r2SCAN meta-GGA run on Si(110) with an on-top H monolayer (one per top Si) plus an additional 0.8 HF per nm², recoil ejection of SiHF from the surface, 1.25 nm² cell, 0 K, initial velocity along the outward normal given to the whole SiHF unit, which is anchored by 2 Si-Si bonds and whose Si sits 1.45 Å below the top atom (remark: this method missed its lab check on differences between elements' cohesive energies) finished: single-point removal energy of neutral SiHF with no geometry optimization = 4.73 eV
binary-encounter-Bethe (BEB) theory on G0W0 levels//ωB97X-D3(BJ) run on gaseous PH2(tBu), name: (tert-butyl)phosphine (remark: not checked against measurements) finished: total electron ionization cross section at 70 eV = 16.4 Å², total electron ionization cross section at 100 eV = 15.6 Å², total electron ionization cross section at 200 eV = 12.0 Å², total electron ionization cross section at 500 eV = 6.90 Å², total electron ionization cross section at 1000 eV = 4.14 Å²
ωB97X-D3(BJ) run on the product complex of the gas-phase protolysis W((CH3)3CN)2(N(CH3)2)2 + N2H4 → W((CH3)3CN)2(N(CH3)2)(NH2NH) + HN(CH3)2, singlet finished: W–N distance (bond broken in the reaction) = 2.27 Å, Mayer bond order of the W–N bond broken in the reaction = 0.45, H–N distance (bond broken in the reaction) = 2.30 Å, Mayer bond order of the H–N bond broken in the reaction = 0.00, W–N distance (bond formed in the reaction) = 2.09 Å, Mayer bond order for the tungsten–nitrogen bond established in the course of the reaction = 0.90
rev-vdW-DF2 run on bare Rh(111), ordered monolayer of the phosphonic acid C11H26NO3P (R-PO(OH)2 → RPO3H* + ½ H2, R = 11-aminoundecyl), 3.22 molecules per nm², 1 per cell (remark: this kind of calculation missed its lab check) finished: molecular layer thickness, taken as the vertical distance from the uncoated surface's top atom to the layer's top atom, H not counted = 12.1 Å
DFT (PBEsol) run on individual Co atom on the (211) surface of Mo (remark: the same calculation in r2SCAN+rVV10 missed its lab check on barriers; functionals disagree on its spin) finished: hopping diffusion barrier E_hop along the lowest-barrier direction = 0.562 eV, activation energy for surface diffusion by hopping, second-lowest-barrier direction = 1.658 eV, E_a for exchange with a surface atom = 1.397 eV
r2SCAN meta-GGA run on amorphous In-Zn oxide (In:Zn = 1:2), O atom (bonded to 1 In and 3 Zn at 1.90 to 2.08 Å), defect-free, quenched sample 6 (remark: such values missed their lab check; a learned potential made the glass) finished: NQCC C_Q for ¹⁷O = -2.51 MHz, EFG asymmetry parameter η = 0.17
LAK with a full core hole on r2SCAN geometries run on amorphous indium gallium oxide with an atomic In:Ga ratio of 3:1, O atom (neighbours Ga at 1.91 Å (which has 5 O), In at 2.07 Å (5 O), In at 2.17 Å (5 O); 2.17 Å from the defect) at an O vacancy (charge 0; the missing O was bonded to 3 In and 1 Ga; nearest metals In at 1.8 Å, In at 2.0 Å, Ga at 2.1 Å, In at 2.7 Å and Ga at 3.7 Å), broadening width 1 eV, energies corrected to reproduce the experimental peak in ZnO (remark: such values missed their lab check; a learned potential made the glass; it may ionize in a larger cell) finished: X-ray absorption onset E_onset at the O K edge (0.25 Mb criterion) = 530.80 eV, center of gravity of the O K-edge absorption from 528 to 548 eV = 538.11 eV, position of the 1st of 3 absorption peaks at the O K edge = 533.2 eV, O K-edge absorption peak energy (2nd of 3 peaks) = 536.3 eV, E_peak (O K-edge absorption, peak 3 of 3) = 538.8 eV
r2SCAN meta-GGA run on near-interface Ge vacancy in SiO2/Si0.75Ge0.25(110) (Si0.75Ge0.25 pseudomorphic to Si), 2.9 Å from interface 1 on the Si0.75Ge0.25 side, at a site with 1 Ge and 3 Si nearest neighbours (remark: one site in one model; shallow levels aren't counted) finished: energetically favoured charge state with E_F at the top of the Si0.75Ge0.25 valence band = 0.00 e, q (E_F at Si0.75Ge0.25 CBM) = -1 e
r2SCAN meta-GGA run on wurtzite gallium mononitride, complex of a substitutional magnesium impurity at the gallium site and the beryllium interstitial, charge +1, Cs symmetry, local vibrational mode: the 3rd highest of 8, mostly of atoms other than the defect's Be, in a phonon gap finished: squared amplitude of the normalised mass-weighted eigenvector on one N atom at a distance of 1.66 Å from the defect Be = 0.32, squared amplitude of the normalised mass-weighted eigenvector on one N atom at a distance of 1.67 Å from the defect Be = 0.29, squared amplitude of the normalised mass-weighted eigenvector on one N atom at a distance of 1.71 Å from the defect Be = 0.26, mode KE fraction on one Mg (2.26 Å from defect Be) = 0.03
ωB97M-V/C-PCM//B3LYP-D4 run on Si-Si scission by F⁻(aq) (Si model cluster: SiH(SiH3)2-SiH3), 1 M etchant, 2 more waters treated explicitly, associative channel (remark: this method missed its lab check) finished: ΔG(separated reactants → reactant complex) at 25 °C = 28.9 kJ/mol, relative Gibbs energy of TS1 (Si-F formation, 25 °C, separated reactants taken as zero) = 46.0 kJ/mol, relative Gibbs energy of intermediate 1 (adduct, 25 °C, separated reactants = 0) = 37.3 kJ/mol, G(TS2) − G(separated reactants) for the Si–Si bond-breaking step at 25 °C = 91.5 kJ/mol, relative Gibbs energy ΔG of INT2 (bond cleaved, incoming group bound to the central atom, 25 °C, separated reactants as zero) = 80.3 kJ/mol, Gibbs energy at 25 °C of the third activated complex (formation of the Si–O bond and transfer of hydrogen) taking the separated reactants as zero = 86.4 kJ/mol
LAK on r2SCAN geometries run on amorphous In-Zn oxide (In:Zn = 2:1), O atom (bonded to 4 In; 3.68 Å from the defect) at interstitial H (charge +1; as a hydroxyl; nearest metals Zn at 2.4 Å, Zn at 2.5 Å, Zn at 2.5 Å, In at 2.8 Å and Zn at 2.9 Å) (remark: such values missed their lab check; a learned potential made the glass) finished: NQCC C_Q for ¹⁷O = 2.48 MHz
r2SCAN meta-GGA run on amorphous InGaZnO4 with a low mass density of 5.24 g cm⁻³, hydroxyl's H at interstitial H (charge +1) (remark: such values missed their lab check, which had only other elements; a learned potential made the glass; some sites aren't minima in HSE06; some sites include a lasting rearrangement of the glass) finished: unsigned quadrupolar coupling C_Q of the ²H nucleus, average of 36 sites = 0.265 MHz, ²H C_Q magnitude (min. of 36 sites) = 0.183 MHz, maximum magnitude of the ²H quadrupolar coupling constant C_Q over 36 sites = 0.304 MHz, 1σ width of the distribution of ²H quadrupolar coupling (C_Q) magnitudes over 36 sites = 0.032 MHz
r2SCAN+rVV10 with HSE06 band edges run on ordered AlSb0.5As0.5 (space group P-4m2), substitutional tin impurity at the arsenic site, atomically ordered alloy (remark: such peaks were too low in GaN; this method missed its lab check on levels) finished: luminescence peak if a centre of charge 0 captures an electron radiatively = 0.73 eV
r2SCAN meta-GGA run on sphalerite zinc telluride, complex of a substitutional aluminum impurity at the zinc site and a substitutional phosphorus impurity at the tellurium site, charge 0, C3v symmetry, atom: the defect's Al, with 1 P and 3 Te as neighbours (remark: the defect has a further local mode, which wasn't calculated; further local modes may be missing) finished: on-site force constant along the stiffest axis (all other atoms fixed) = 10.8 eV/Å², on-site force constant along the intermediate principal axis (all other atoms fixed) = 6.86 eV/Å², minimum principal value of the onsite force-constant tensor Φ_ii (all other atoms clamped) = 6.85 eV/Å²
PW6B95-D3(BJ)//ωB97X-D3(BJ) run on reactant complex of the gas-phase protolysis Mo((CH3)3CN)2Cl2 + HCOOH → Mo((CH3)3CN)2(HCOO)Cl + HCl, spin multiplicity 1 (remark: not checked against measurements) finished: ΔH_298 with respect to the isolated reactants = -38.9 kJ/mol
BEEF-vdW + harmonic transition-state theory on rescaled rev-vdW-DF2 geometries and vibrations run on O diffusing outward at the Ru(10-11) surface, O coverage 15.1 atoms/nm² (10 per cell), most weakly bound atom moving from its most stable subsurface site (depth ≤ 2.15 Å) to its most stable surface site, the rest staying adsorbed (remark: not checked against measurements; a lower route may have been missed; the highest saddle may be that of a move along the surface) finished: rate constant at 200 °C expressed as log₁₀(k/s⁻¹) = 0.5, rate constant at 300 °C expressed as log₁₀(k/s⁻¹) = 2.7, rate constant at 400 °C expressed as log₁₀(k/s⁻¹) = 4.3
HSE06 on r2SCAN geometries run on amorphous Ga-Zn oxide (Ga:Zn = 1:5), Zn atom (bonded to 4 O; 3.57 Å from the defect) at an O vacancy (charge 0; the missing O was bonded to 1 Ga and 2 Zn; nearest metals Ga at 1.5 Å, Zn at 1.5 Å, Zn at 2.2 Å, Zn at 3.2 Å and Zn at 3.6 Å) (remark: such values missed their lab check; a learned potential made the glass) finished: C_Q (e²qQ/h) of ⁶⁷Zn = 19.4 MHz
RPBE at r2SCAN's lattice run on hexagonal lanthanum sesquioxide, complex of a substitutional strontium impurity at the lanthanum site and the hydrogen interstitial, charge 0, C1 symmetry, local vibrational mode: the highest of 3, mainly a stretch of O-H (remark: rough, as the stretch pulls hard on its neighbours) finished: harmonic vibrational wavenumber = 3403 cm⁻¹
r2SCAN meta-GGA run on amorphous In-Zn oxide (In:Zn = 1:3), O atom (bonded to 1 In and 3 Zn; 3.33 Å from the defect) at two interstitial H from a split H2 (charge 0; as one H on metal and a hydroxyl; the metals nearest to either H are Zn at 1.6 Å, Zn at 1.7 Å, Zn at 2.5 Å, Zn at 2.5 Å and In at 2.7 Å) (remark: not checked against measurements; a learned potential made the glass; includes a lasting rearrangement of the glass; with the core hole its sign may differ) finished: O 1s BE shift (initial state only) vs. mean O BE of the defect-free film = -0.22 eV, O 1s binding energy shift in the initial-state approximation, relative to the same atom without the defect = 0.06 eV
HSE06 hybrid DFT run on Si vacancy near the HfSiO4/Si(001) interface, in Si, 1.8 Å from interface 1 (upper Si(001) face in contact with HfSiO4), site coordinated by 4 Si (remark: one site in one model; the defect moves or rebonds away from this site; includes a wider rearrangement of the stack; this method missed its lab check) finished: E(+1/0) − E_V, with E_V of Si = 0.67 eV, thermodynamic transition level (+1/0), energy below the conduction band minimum of Si = 0.46 eV, thermodynamic transition level ε(+1/0) relative to the valence band maximum of amorphous HfSiO4 = 3.44 eV, E_c − E(+1/0), amorphous HfSiO4 = 2.46 eV
rev-vdW-DF2 run on SiH3Cl* → SiH3* + Cl* on Si-terminated NiSi2(111) with 9.5 Cl nm⁻² preadsorbed, lateral cell area: 1.15 nm² (remark: this method missed its lab check on clean surfaces' barriers; the surface itself rearranges; the layer rearranges into a higher form than its reference, and a lower one may exist; it binds differently on the clean surface) finished: difference in gas-referenced transition-state energy between the covered and clean surfaces (covered − clean) = 2.45 eV
PBEsol + Landauer transport run on Σ3 (111) symmetric tilt grain boundary about the [1-10] axis in CsCl-type RuAl, with Mg substituting for Ru, number of solute atoms per unit GB area = 3.24 nm⁻² (remark: the same calculation in r2SCAN missed its lab check on pure metals' clean boundaries; may not be converged) finished: solute contribution to the specific grain boundary resistance = 0.52 fΩ m², specific resistance (resistance × area) = 2.01 fΩ m², average probability of electron reflection = 73.6 %, conductance per area from the Landauer formula = 0.3657 ×10¹⁵ S/m²
DD-r2SCAN run on α-quartz silicon(IV) oxide (space group P3_221), complex of a substitutional gallium impurity at the silicon site and a substitutional gallium impurity at the silicon site, most stable geometry for each charge state (remark: the supercell may bias an open shell's anisotropy; not checked against measurements) finished: biaxial strain coefficient of the formation energy ((001) plane, tensile strain positive) in charge state -1, Fermi energy at the valence-band maximum = -93 meV/%, strain derivative of the defect formation energy for uniaxial stress along [100] (tensile strain positive), charge state -1, E_F at the VBM, minimum over defect orientations = -58 meV/%, upper limit over orientations of the formation energy vs. tensile strain slope, uniaxial stress along [100], charge -1, Fermi energy at the valence band edge = -27 meV/%
r2SCAN meta-GGA run on carborundum (space group P6_3mc), cleavage on the (01-12) plane, 4H polytype, a corrugated cut whose sides interlock by 0.10 Å, with C outermost on one side and Si on the other finished: unrelaxed E_sep (opening δ = 0.15 Å) = 0.282 J m-2, unrelaxed E_sep (opening δ = 0.3 Å) = 0.976 J m-2, unrelaxed E_sep (opening δ = 0.45 Å) = 1.904 J m-2, unrelaxed E_sep (opening δ = 0.6 Å) = 2.941 J m-2, unrelaxed E_sep (opening δ = 0.65 Å) = 3.294 J m-2, unrelaxed E_sep (opening δ = 0.8 Å) = 4.344 J m-2